monoclinic CuCdAlS₃ [Cm], ε_biax = +2% in the (001) plane, all other strains zero; r²SCAN; computed band-gap energy 0.9 eV